Calculated properties

Compound & Space group & Case & Functional & Remark & Result \\
\hline
pristine W(110) & - & surface W atom (bonded to 10 W, and to F of the adsorbate; level with the adsorbate-free surface's top heavy atom; one of 8 alike) beside the adsorbed product of the step WF4* → WF3* + F* (earlier: WF6 dissociates at its bond to F, then the fragment gives F to the face), at a coverage of 0.88/nm² & RPBE ΔSCF on r²SCAN+rVV10 geometries & its lab check passed, but had no case like this; the product may have lower forms & E$_B$(W 4f7/2) (E$_F$ = 0, calibrated to one experimental line) 31.42 eV; W 4f7/2 BE shift from the substrate signal 0.02 eV \\
hydrogen interstitial near the interface between orthorhombic Hf$_{0.5}$Zr$_{0.5}$O$_2$(100) and amorphous Al$_2$O$_3$ & - & site 0.2 Å deep in the orthorhombic Hf$_{0.5}$Zr$_{0.5}$O$_2$ from interface 2, bound to 1 O (charge +1) or to 1 Al (charge -1) & HSE06 & one site in one model; the H stays a proton, with its electrons on the stack's own atoms; this method missed its lab check & isotropic 91Zr hyperfine parameter at the most spin-polarized atom in charge state 0 -237.7 MHz \\
amorphous In-Ga-Zn oxide (In:Ga:Zn = 5:1:6) & - & O atom (bonded to 1 In, 1 Ga and 2 Zn; 3.09 Å from the defect) at an O vacancy (charge +2; the missing O was bonded to 4 Zn; nearest metals Zn at 2.0 Å, Zn at 2.1 Å, Zn at 2.1 Å, Zn at 2.3 Å and Ga at 3.3 Å) & LAK on r²SCAN geometries & such values missed their lab check; a learned potential made the glass; the sign means little, as η is near 1 & C_Q(¹⁷O) -2.15 MHz \\
ZrF$_4$* + SiCl$_3$* → ZrF$_3$* + SiCl$_3$F* on the Si-terminated ZrSi$_2$(021) surface, Miller indices referred to axes c < a < b & - & - & harmonic transition-state theory on r²SCAN+rVV10//rev-vdW-DF2 & the same calculation in rev-vdW-DF2 missed its lab check on barriers; further bonds break past the saddle & log10 of the forward rate constant in s⁻¹ at 200 °C, per site at unit coverages -0.1; log10 of the forward rate constant in s⁻¹ at 300 °C, per site at unit coverages 2.3; log10 of the forward rate constant in s⁻¹ at 400 °C, per site at unit coverages 3.9; log10 of the backward rate constant in site⁻¹ s⁻¹ at 300 °C and unit coverages 9.2 \\
C & Fd-3m & interstitial C next to interstitial C, charge 0, C1 symmetry, further mode above the host's phonon bands: the 7th highest of 8 calculated, largest on a C with 4 C as neighbours & r2SCAN & the defect has a further local mode, which wasn't calculated & vibrational frequency in the harmonic approximation 1390 cm-1 \\
initial complex formed by InF$_3$ and SiHCl$_3$ en route to In(SiCl$_3$)F$_2$ and HF via gas-phase silylation & - & in the singlet electronic state & ωB97X-D3(BJ) & - & H-F bond distance (bond that forms during the reaction) 2.58 Å; Mayer bond order of the H–F bond formed in the reaction 0.00 \\
bare Cu2O(111) & - & surface Cu atom (bonded to O and H, and to C of the adsorbate; 0.7 Å below the adsorbate-free surface's top heavy atom) beside reacted SiH2(NHtBu)2 (split into C8H21N2Si (on Cu and O) and OH (with O from the slab, with no bond to the surface)), coverage 0.81 per nm² & r²SCAN ΔSCF on r²SCAN+rVV10 geometries & its lab check passed, but had no case like this; another termination may be more stable; the surface is metastable, as it has a lower form; includes a rearrangement of the slab; other products may be lower; less sure for a transition metal in a compound & Cu 2p3/2 BE shift from the substrate signal 0.23 eV; Cu 2p3/2 BE shift from the substrate line (initial-state part only) -0.23 eV; Cu 2p3/2 XPS shift due to final-state effects, measured from the substrate's own peak 0.46 eV \\
luzonite Ga$_3$AlAs$_4$ & - & Re$_\text{Al}$, ordered alloy & r2SCAN & - & nearest-neighbour Re–As distance, charge state -1 2.40 Å; rhenium displacement from the lattice site in the -1 charge state 0.11 Å \\
monoclinic hafnium oxide & P2$_1$/c & Zr$_\text{Hf}$–V$_\text{O}$ complex, charge -1, spin 1/2, on the O site with 4 Hf at a mean 2.20 Å, about C1 symmetry, nucleus: O with 2 Hf at 2.00 to 2.08 Å and 1 Zr at 2.12 Å, 2.12 Å from the atom with the most spin & PBEsol on HSE06 geometries & - & Fermi contact hyperfine coupling a$_{iso}$ of ¹⁷O 0.57 MHz; ¹⁷O anisotropic HFCC A$_{aniso}$ (A∥ = A$_{iso}$ + 2A_aniso) -2.89 MHz; ¹⁷O C$_Q$ 0.62 MHz; N↑ − N↓ in the atom's Voronoi cell 0.047 electrons \\
diamond cubic Si & Fd-3m & N on Si's site next to S on Si's site, charge 0, spin 1/2, about C3v symmetry, nucleus: Si with 4 Si at 2.35 to 2.41 Å, 5.92 Å from the atom with the most spin, mean of 6 alike & HSE06 & the cell is far too small for this state; sensitive to the k-mesh; rough, as it's sensitive to the k-mesh; the isotropic part lacks core polarization & ²⁹Si isotropic hyperfine coupling constant -13.2 MHz; ²⁹Si anisotropic hyperfine parameter b (with A∥ = a + 2b) -0.47 MHz \\
amorphous In-Ga mixed oxide with a molar In-to-Ga ratio of 3:1 & - & In atom (neighbours O at 2.07, 2.11, 2.12 and 2.14 Å; H at 1.88 Å; nearest metal Ga at 3.04 Å; 1.88 Å from the defect) at an O vacancy holding one H (charge +1; as H on metal; the missing O was bonded to 4 In; nearest metals In at 2.0 Å, In at 2.2 Å, In at 2.4 Å, In at 2.6 Å and In at 3.3 Å) & HSE06 on r²SCAN geometries & such values missed their lab check, which had only other elements; a learned potential made the glass; the sign means little, as η is near 1 & ¹¹⁵In C_Q -252 MHz; quadrupolar asymmetry parameter η$_Q$ 0.88 \\
hydrogenated amorphous silicon carbide (SiC:H) with 42% H (modelled as Si40C44H60) & - & reaction Si-CH3 + CH3OH → Si-OCH3 + CH4 of one molecule with one Si-CH3 bond, at one 1.87 Å bond picked for a low transition state, with the attacked Si bonded to 1 H and 3 C, and the leaving C to 3 H and 1 Si at angles of 107°, 112° and 114° to the bond & r²SCAN+rVV10 & barely checked against measurements; the glass is a bond-switching model; probably about 0.2 eV too low, to judge by coupled cluster on molecules & barrier height ΔE‡ relative to the infinitely separated molecule and glass 1.64 eV; E$_a$ (from the molecule's lowest state next to the bond) 1.77 eV \\
single Sc atom on freestanding 1T-PtSe$_2$ monolayer with two Se vacancies at nearest sites on opposite faces & - & as adsorbed, periodic sheet model with 46 atoms & HSE06+rVV10 on r²SCAN+rVV10 geometries & - & highest occupied level relative to vacuum on the atom side -5.43 eV; E$_{LUMO}$ − E$_{vac}$ (atom side) -4.96 eV \\
zirconium diboride & P6/mmm & Pt$_\text{B}$ & r2SCAN & - & q$_{Bader}$(Pt) -1.77 e; μ(Pt) 0 Bohr magnetons; defect relaxation volume 17.7 Å3; closest Pt-B contact 2.05 Å; closest Pt-Zr contact 2.65 Å \\
bare Co(0001) & - & ordered monolayer of the thiol C12H10S (R-SH → RS* + ½ H2, R = biphenyl-4-yl), 3.17 molecules per nm², 1 per cell & rev-vdW-DF2 & this kind of calculation missed its lab check & monolayer thickness d between the uppermost atoms of the uncoated substrate and of the molecules, neglecting H 7.7 Å \\
clean (100) facet of TiN & - & ordered monolayer of the alkyne C12H5F17 (R-C≡CH → RCC* + ½ H2, R = 1H,1H,2H,2H-perfluorodecyl), surface density 2.8 molecules per nm², 1 in each cell & rev-vdW-DF2 & this kind of calculation missed its lab check; such changes were mostly too negative & coating-induced work function change 1.50 eV \\
thermal MoOCl$_4$/Si$_2$Cl$_6$/H$_2$ ALD process for MoSi$_2$ on the Si-terminated (10$\bar{1}$1) face of hexagonal MoSi$_2$ & - & doses: 10 Pa for 2 s then 100 Pa for 10 s then 100 Pa for 10 s, with 5 s purges & a mean-field microkinetic model on optB88-vdW//rev-vdW-DF2 (worse than guessing on published processes) & this model missed its lab check; some by-products' volatility is assumed; saturation is unsure, as dense layers rebuild the surface; no growth of MoSi2, with solid MoCl2 favoured; that may be false, as this functional puts deposition too far uphill & net Mo growth per cycle at 100 °C 0.00 atoms/nm²; net Si growth per cycle at 100 °C 0.00 atoms/nm²; net Mo growth per cycle at 200 °C 0.00 atoms/nm²; net Si growth per cycle at 200 °C 0.00 atoms/nm² \\
Si$_2$H$_6$ adsorbed on the Si-terminated (112) surface of tetragonal WSi$_2$ precovered with Si at 9.6 nm⁻² & - & surface cell area 1.24 nm² & rev-vdW-DF2 & this method missed its lab check on clean surfaces; the surface itself rearranges & binding energy to the surface (negative if bound) -0.67 eV; change in adsorption energy relative to the clean surface (positive = weaker binding) -0.28 eV \\
HfSiO4 on Si(001) & - & O atom (bonded to 2 Si at 1.67 to 1.68 Å with an angle of 139°; 1.7 Å from the defect's centre; at the interface) at a Si dangling bond (backed by two Si and one O) (charge 0; spin moment 1 μB; 0.7 Å into the Si from the interface) in a stack & PBEsol ΔSCF on HSE06 geometries & atoms' shifts narrowly missed their lab check; one small model of the interface; the mean of any spin-split line & O 1s binding energy shift relative to the average inside the defect-free amorphous HfSiO$_4$ -0.18 eV \\
polar orthorhombic (Pca21) ZrO$_2$ with Nd on 6.25% of the cation sites and compensating vacancies on 1.56% of the O sites & - & (111) film, 0% biaxial strain, Zr$_{30}$Nd$_2$O$_{63}$ SQS cell, homogeneous polarization switching via the tetragonal phase & HSE06 on r²SCAN+rVV10 geometries & not checked against measurements & ferroelectric switching barrier 37.7 meV per formula unit \\
non-crystalline In–Ga–Zn oxide with [In]:[Ga]:[Zn] = 2:1:1 & - & O atom (bonded to 3 In and 1 Ga; 2.90 Å from the defect) at an O vacancy with one H 3.4 Å away (charge -1; as H on metal; the missing O was bonded to 3 In and 1 Zn; the metals nearest to the vacant site are Ga at 1.6 Å, In at 1.7 Å, In at 2.4 Å, Zn at 3.0 Å and In at 3.6 Å) & r2SCAN & such values missed their lab check; a learned potential made the glass; metals trap two of the electrons, and in HSE06 such forms are almost never as stable as charge +1 & C_Q(¹⁷O) 2.54 MHz; quadrupolar asymmetry parameter η$_Q$ 0.49 \\
hydroxylated anatase TiO$_2$(001) surface (4.7 terminal OH/nm²) & - & surface O atom (bonded to 2 Ti, and to Hf of the adsorbate; 1.0 Å below the adsorbate-free surface's top heavy atom; one of 2 alike) beside intact adsorbed Hf(NMe2)4, at a coverage of 0.78/nm² & PBEsol ΔSCF on r²SCAN+rVV10 geometries & its lab check passed, but had no case like this; the real surface's full reconstruction is left out; at best metastable, as a reacted form is lower & O 1s binding energy (referenced to the vacuum level of the adsorbate-free surface, calibrated to one measured line) 535.72 eV; O 1s BE shift from the substrate signal 0.04 eV \\
CH$_3$CH$_2$O adsorbed on Rh(111) precovered with 2.5 Me-amd per nm² & - & 1.57 nm² cell, Me-amd: N,N'-dimethylacetamidinate & r²SCAN+rVV10//rev-vdW-DF2 & the same calculation in rev-vdW-DF2 missed its lab check on clean surfaces; the slab's lower magnetic state isn't used; the clean surface's cell may differ in width & change in adsorption energy relative to the clean surface (positive = weaker binding) 0.04 eV \\
outward diffusion of H at the Mo(111) surface & - & 1.9 H atoms/nm², from its most stable site up to 2.15 Å deep to that on the surface, no tunneling & BEEF-vdW + harmonic transition-state theory on rescaled rev-vdW-DF2 geometries and vibrations & the same calculation in rev-vdW-DF2 missed its lab check; run without spin, though it may be magnetic & base-10 logarithm of the rate constant in s⁻¹ at 200 °C 9.4; base-10 logarithm of the rate constant in s⁻¹ at 300 °C 10.1; base-10 logarithm of the rate constant in s⁻¹ at 400 °C 10.6 \\
IGZO & P2/m & N$_\text{O}$–V$_\text{In}$ complex, Ga and Zn ordered in rows, charge +1, spin 1/2, on the In site with 6 O at a mean 2.19 Å and the O site with 1 Ga and 3 In at a mean 2.15 Å, about C1 symmetry, nucleus: In with 6 O at 2.11 to 2.46 Å, 2.85 Å from the atom with the most spin & r²SCAN on HSE06 geometries & the isotropic part lacks core polarization & ¹¹⁵In isotropic hyperfine constant 104 MHz; axial hyperfine parameter b for indium-115 (with A∥ = a + 2b) 4.55 MHz \\
reaction AlH(CH3)2* → AlH(CH3)* + CH3* on Al-terminated RuAl(100) precovered with 2.5 (EtCp) per nm² & - & surface cell area 1.61 nm² & harmonic transition-state theory on rev-vdW-DF2 & this method missed its lab check on clean surfaces' barriers; the layer rearranges into a higher form than its reference, and a lower one may exist; the barrier may be too high, as the path starts above the reactants' lowest state; the search may have missed a lower arrangement of the layer; the barrier may be too low, as DFT didn't follow the whole path & log10(k$_1$/s⁻¹), forward step, T = 200 °C -3.3; log10(k$_1$/s⁻¹), forward step, T = 300 °C -0.5; log10(k$_1$/s⁻¹), forward step, T = 400 °C 1.6; log10 of the backward rate constant in site⁻¹ s⁻¹ at 300 °C and unit coverages 1.8 \\
amorphous Ga-Zn mixed oxide with a molar Ga-to-Zn ratio of 1:2 & - & O atom (neighbours Ga at 1.89 Å (which has 4 O), Zn at 1.99 Å (4 O), Zn at 2.00 Å (4 O), Zn at 2.11 Å (4 O)), non-defective cell, melt-quench realization 6, spectrum broadened by 1 eV, photon energies calibrated using the experimental ZnO peak & r²SCAN with half a core hole & not checked against measurements; a learned potential made the glass & oxygen K-edge photoabsorption cross section at peak 1 of 2 1.50 Mb; O K-edge absorption cross section at the 2nd of 2 peaks 0.49 Mb \\
molybdenum mononitride & Pnma & interstitial P diffusion, host N pushed off its site and replaced by P in the relaxed initial state & RPBE on rescaled r²SCAN geometries & not checked against measurements; the small cell strains the interstitial, raising its energy; the small cell strains the saddle, raising its energy; a lower path may have been missed; reaching this path from the most stable site may cost more & migration energy E$_m$ within the (100) plane excluding ZPE 3.26 eV; diffusion barrier in the (100) plane with r2SCAN zero-point correction 3.24 eV \\
otherwise clean GaSb(110) & - & reaction AsH3(g) + CH3* → AsH2* + CH4(g) (exchange with a surface group; the molecule's H atom bonds to the surface group's C atom, and the rest of the molecule stays on the surface) at a surface Ga atom, a neighbouring Sb bears H, 1.58 nm² cell & transition-state theory on RPBE//r²SCAN+rVV10 & not checked against measurements & common logarithm of the barrier-crossing frequency per free site, in s⁻¹, from the gas at 1 Torr and 400 °C -7.1; common logarithm of the barrier-crossing frequency per free site, in s⁻¹, from the gas at 1 Torr and 550 °C -5.4; common logarithm of the barrier-crossing frequency per free site, in s⁻¹, from the gas at 1 Torr and 700 °C -4.3 \\
Gd/F co-substituted tetragonal HfO$_2$ of space group P42/nmc, with Gd on 12.5% of cation sites and F on 6.25% of anion sites & - & fully relaxed Hf$_{28}$Gd$_4$O$_{60}$F$_4$ supercell, one special quasi-random structure & HSE06 on r²SCAN+rVV10 geometries & not checked against measurements; the tetragonal cell is distorted, and is tetragonal only on average; 4f levels left out & calculated bandgap energy (counting any defect levels) 6.2 eV \\
a-Sn-Zn-O (Sn:Zn = 1:1) containing an H_i defect & - & n = 18 electron-trap sites, E$_F$ = E$_{CBM}$ & r2SCAN & a learned potential made the glass; not checked against measurements & percentage of sites whose stable charge state is +1 100 % \\
4H-silicon carbide & P6$_3$mc & vanadium-on-Si substitution adjacent to interstitial H, 4H polytype, charge -2, spin 1, on the quasi-cubic site of Si, about Cs symmetry, nucleus: V with 1 H at 1.70 Å and 4 C at 2.05 to 2.10 Å, part of the defect and with the most spin & HSE06 & transition-metal guests' couplings missed their lab check; the orbital term is left out, and may be large & smallest-magnitude principal value of the ⁵¹V hyperfine tensor -56.0 MHz; ⁵¹V principal hyperfine parameter A$_{ii}$ of intermediate magnitude -82.5 MHz; A(⁵¹V) principal value (largest in magnitude) -86.6 MHz; isotropic hyperfine coupling of vanadium-51 due to core polarisation -230 MHz \\